DFT results

* Cu2ScAlO4 in R-3m, 1 + 1 superlattice: TASK median energy of optical transitions 6.675 eV